DFT results

| formula | system | method | remark | result |
|---|---|---|---|---|
| reduced-density amorphous InGaZnO₄ (ρ = 5.24 g cm⁻³) | O atom (bonded to 1 In, 1 Ga and 1 Zn; to 1 In, 1 Ga and 2 Zn without the defect; 2.22 Å from the defect) at an O vacancy holding one H (charge +1; as H on metal; the missing O was bonded to 2 In and 1 Ga; nearest metals In at 2.0 Å, Ga at 2.0 Å, In at 2.1 Å, Ga at 3.0 Å and In at 3.5 Å) | HSE06 on r²SCAN geometries | such values missed their lab check; a learned potential made the glass; the sign means little, as η is near 1 | nuclear quadrupole coupling constant C_Q of ¹⁷O 3.42 MHz |
| a-GaZnO (Ga:Zn = 2:1) | O atom (bonded to 2 Ga and 1 Zn; 3.55 Å from the defect) at an O vacancy (charge +2; the missing O was bonded to 3 Ga; nearest metals Ga at 2.0 Å, Ga at 2.2 Å, Ga at 2.4 Å, Zn at 3.1 Å and Ga at 3.1 Å) | DFT (r2SCAN) | such values missed their lab check; a learned potential made the glass | nuclear quadrupole coupling constant C_Q of ¹⁷O 6.03 MHz; η_Q 0.68 |
| amorphous 2:2:1 indium-gallium-zinc oxide | O atom (bonded to 2 In and 1 Ga; 2.91 Å from the defect) at interstitial H (charge -1; as a hydroxyl; nearest metals In at 2.6 Å, In at 2.6 Å, In at 2.8 Å, Zn at 3.1 Å and In at 3.2 Å) | DFT (r2SCAN) | such values missed their lab check; a learned potential made the glass; metals trap two of the electrons, and in HSE06 such forms are almost never as stable as charge +1; includes a lasting rearrangement of the glass | nuclear quadrupole coupling constant C_Q of ¹⁷O 4.28 MHz; η_Q 0.79 |
| amorphous 1:4:1 indium-gallium-zinc oxide | O atom (bonded to 1 In and 2 Ga at 1.82 to 2.14 Å), melt-quench model no. 1, without defects | r²SCAN with semicore states | such values missed their lab check; a learned potential made the glass | nuclear quadrupole coupling constant C_Q of ¹⁷O 5.60 MHz |
| amorphous 4:2:3 indium-gallium-zinc oxide | O atom (bonded to 3 In and 1 Zn; 3.91 Å from the defect) at interstitial H (charge -1; as a hydroxyl; nearest metals In at 2.6 Å, In at 2.7 Å, In at 2.8 Å, In at 2.8 Å and Zn at 3.1 Å) | HSE06 on r²SCAN geometries | such values missed their lab check; a learned potential made the glass; it may ionize in a larger cell; metals trap two of the electrons, and in HSE06 such forms are almost never as stable as charge +1; includes a lasting rearrangement of the glass; the sign means little, as η is near 1 | nuclear quadrupole coupling constant C_Q of ¹⁷O 2.44 MHz |
| amorphous 10:1:1 indium-gallium-zinc oxide | O atom (bonded to 4 In at 2.15 to 2.33 Å), melt-quench model no. 4, without defects | HSE06 on r²SCAN geometries | such values missed their lab check; a learned potential made the glass | nuclear quadrupole coupling constant C_Q of ¹⁷O -2.26 MHz |
| a-InGaO (In:Ga = 3:1) | O atom (bonded to 3 In; 3.85 Å from the defect) at an O vacancy (charge +2; the missing O was bonded to 4 In and 1 Ga; nearest metals Ga at 2.2 Å, In at 2.2 Å, In at 2.4 Å, In at 2.5 Å and In at 2.6 Å) | HSE06 on r²SCAN geometries | such values missed their lab check; a learned potential made the glass; includes a lasting rearrangement of the glass | nuclear quadrupole coupling constant C_Q of ¹⁷O -3.31 MHz |
| amorphous 3:2:1 indium-gallium-zinc oxide | O atom (bonded to 3 In and 1 Ga; 2.55 Å from the defect) at an O vacancy holding two H (charge +2; as one H on metal and a hydroxyl; the missing O was bonded to 2 In, 1 Ga and 1 Zn; nearest metals Ga at 1.9 Å, Zn at 2.4 Å, In at 2.7 Å, In at 3.0 Å and In at 3.7 Å) | DFT (r2SCAN) | such values missed their lab check; a learned potential made the glass | nuclear quadrupole coupling constant C_Q of ¹⁷O 2.29 MHz; η_Q 0.66 |